Calculated properties

According to r2SCAN+rVV10//rev-vdW-DF2, Mo(C6H6)2* → Mo(C6H6)* + C6H6* on Mo(110) precovered with 4.6 H atoms/nm² (in-plane cell area 1.75 nm²) (remark: the same calculation in rev-vdW-DF2 missed its lab check on clean surfaces' barriers; a lower path, on which other bonds change too, may exist; the path may rise further; only an estimate, as no saddle converged) has an activation barrier relative to the adsorbed reactant of 1.14 eV.
At the rev-vdW-DF2 level, the reaction SiHCH3* → CH3* + SiH* on Si/Ti-terminated C54-TiSi2(131) (axes a < b < c) (remark: this method missed its lab check) shows an activation barrier relative to the adsorbed reactant of 0.75 eV.
According to rev-vdW-DF2, the reaction TaHBr4* → TaBr4* + H* on Al-terminated Al3Ta(110) (remark: this method missed its lab check) has an activation barrier relative to the adsorbed reactant of 0.51 eV.
According to r2SCAN+rVV10//rev-vdW-DF2, the loss of one H atom from adsorbed Ti(NH2)Cl2 to the N/Ti-terminated TiN(100) surface, leaving Ti(NH)Cl2* and H* (remark: the same calculation in rev-vdW-DF2 missed its lab check) has an activation barrier relative to the adsorbed reactant of 0.97 eV.
At the optB88-vdW//rev-vdW-DF2 level, the loss of one H atom from adsorbed CH2NH2 to the Al/Sc-terminated Al3Sc(111) surface, leaving CH2NH* and H* (remark: the same calculation in rev-vdW-DF2 missed its lab check) shows an activation barrier relative to the adsorbed reactant of 1.07 eV.
At the RPBE//rev-vdW-DF2 level, scission of surface-bound CH3C(C)(CH3)NH2 into surface-bound CH3C(CH3)NH2 and a carbon adatom on Rh(111) (remark: the barrier may be too low, as DFT didn't follow the whole path) shows an activation barrier relative to the adsorbed reactant of 0.87 eV.
According to rev-vdW-DF2, the reaction Si(CH3)(OCH(CH2N(CH3)2)(CH3))* → SiOCH(CH2N(CH3)2)(CH3)* + CH3* on Cu(111) (remark: this method missed its lab check) has an activation barrier relative to the adsorbed reactant of 1.44 eV.
At the r2SCAN+rVV10//rev-vdW-DF2 level, the reaction cyclo[C(CHC)CCCHCH]* → cyclo[CCCCHCH]* + CHC* on Al-terminated RuAl(100) (remark: the same calculation in rev-vdW-DF2 missed its lab check) shows an activation barrier relative to the adsorbed reactant of 1.98 eV.
According to RPBE//rev-vdW-DF2, the surface reaction CH2C(O)CHC(CH)O_ads → CH2C(O)CHC(C)O_ads + H_ads on single-crystal Ru(10-11) has an activation barrier relative to the adsorbed reactant of 0.21 eV.
At the RPBE//rev-vdW-DF2 level, the reaction CH2C(C)OH* → CHC(C)OH* + H* on Ir(211) shows an activation barrier relative to the adsorbed reactant of 0.03 eV.
At the optB88-vdW//rev-vdW-DF2 level, the reaction SiH4* → SiH3* + H* on Si-terminated tetragonal MoSi2(112) precovered with 4.0 N(CH3)2 per nm² (in-plane cell area 1.24 nm²) (remark: the same calculation in rev-vdW-DF2 missed its lab check on clean surfaces' barriers; the saddle has no imaginary mode on a rigid slab) shows an activation barrier relative to the adsorbed reactant of 1.03 eV, an apparent activation barrier, referenced to the gas-phase reactant of 0.71 eV and a coverage-induced shift of the transition-state energy from its clean-surface value, both relative to the gas phase of 0.43 eV.
At the r2SCAN+rVV10//rev-vdW-DF2 level, the reaction Al(CH3CH(CH2)CH3)2(dmap)* → Al(CH3CH(CH2)CH3)(dmap)* + CH3CH(CH2)CH3* on Al/Ni-terminated NiAl(110) (dmap: 1-dimethylamino-2-propoxide) (remark: the same calculation in rev-vdW-DF2 missed its lab check) shows an activation barrier relative to the adsorbed reactant of 0.46 eV and an apparent activation barrier, referenced to the gas-phase reactant of -1.50 eV.
According to optB88-vdW//rev-vdW-DF2, the reaction Al(CH3)3* → Al(CH3)2* + CH3* on Al-terminated θ-CuAl2(001) (remark: the same calculation in rev-vdW-DF2 missed its lab check) has an activation barrier relative to the adsorbed reactant of 0.23 eV and an apparent activation barrier, referenced to the gas-phase reactant of -0.80 eV.
At the r2SCAN+rVV10//rev-vdW-DF2 level, the reaction Mo(NH3)F3* → Mo(NH3)F2* + F* on Mo/N-terminated β-Mo2N(001) (remark: the same calculation in rev-vdW-DF2 missed its lab check) shows an activation barrier relative to the adsorbed reactant of 0.39 eV.
At the r2SCAN+rVV10//rev-vdW-DF2 level, the loss of one H atom from adsorbed CHNCC to the Al/Co-terminated CoAl(110) surface, leaving CCNC* and H* (remark: the same calculation in rev-vdW-DF2 missed its lab check; the energy of spin polarization is rev-vdW-DF2's; the program warned about an electronic state; the slab's lower magnetic state isn't used) shows an activation barrier relative to the adsorbed reactant of 0.56 eV.
At the r2SCAN+rVV10//rev-vdW-DF2 level, the reaction Ta(HCl)(NH2)Cl* → Ta(NH2)Cl* + HCl* on N-terminated ε-TaN(10-11) (remark: the same calculation in rev-vdW-DF2 missed its lab check; a reactant or product has no intact minimum; further bonds break past the saddle) shows an activation barrier relative to the adsorbed reactant of 0.60 eV.
According to r2SCAN+rVV10//rev-vdW-DF2, the reaction SiH3Br* → SiH2Br* + H* on Si-terminated Mo5Si3(110) (remark: the same calculation in rev-vdW-DF2 missed its lab check; the barrier may be too low, as DFT didn't follow the whole path; it probably has a faster way to split) has an activation barrier relative to the adsorbed reactant of 0.00 eV and an apparent activation barrier, referenced to the gas-phase reactant of -1.47 eV.
According to r2SCAN+rVV10//rev-vdW-DF2, SiBrCl2(ads) → SiBrCl(ads) + Cl(ads) on Si-terminated TaSi2(10-12) (remark: the same calculation in rev-vdW-DF2 missed its lab check) has an activation barrier relative to the adsorbed reactant of 0.09 eV.
At the optB88-vdW//rev-vdW-DF2 level, CH3CCC(CH3)O* dissociation to CH3C(O)CCCH2* + H* over the Ru/Si-terminated CsCl-type RuSi(110) slab (remark: the same calculation in rev-vdW-DF2 missed its lab check) shows an activation barrier relative to the adsorbed reactant of 0.92 eV and an apparent activation barrier, referenced to the gas-phase reactant of -1.70 eV.
According to r2SCAN+rVV10//rev-vdW-DF2, SiH3N(CH3)2 dissociation into N(CH3)2 and SiH3 on the Si-terminated (011) surface of PtSi (lattice axes b < a < c) (remark: the same calculation in rev-vdW-DF2 missed its lab check) has an activation barrier relative to the adsorbed reactant of 0.49 eV and an apparent activation barrier, referenced to the gas-phase reactant of -1.14 eV.
At the rev-vdW-DF2 level, the reaction Al(CH3)3Cl* → Al(CH3)3* + Cl* on Al-terminated γ-TiAl(110) (remark: this method missed its lab check; only an estimate, as no saddle converged) shows an activation barrier relative to the adsorbed reactant of 0.41 eV.
According to r2SCAN+rVV10//rev-vdW-DF2, dissociation of H from adsorbed BHOC(CH3)(CHC(CH3)(O)), leaving BOC(CH3)(CHC(CH3)(O))* with H* also adsorbed, at Co(0001) (remark: the same calculation in rev-vdW-DF2 missed its lab check) has an activation barrier relative to the adsorbed reactant of 0.57 eV.
According to optB88-vdW//rev-vdW-DF2, SiFI(ads) → SiF(ads) + I(ads) on Si-terminated Mo3Si(110) (remark: the same calculation in rev-vdW-DF2 missed its lab check) has an activation barrier relative to the adsorbed reactant of 0.20 eV.
According to r2SCAN+rVV10//rev-vdW-DF2, CH2C* → CH2* + C* on Hf/N-terminated HfN(100) (remark: the same calculation in rev-vdW-DF2 missed its lab check; the program warned about an electronic state; the barrier may be too low, as DFT didn't follow the whole path) has an activation barrier relative to the adsorbed reactant of 1.54 eV.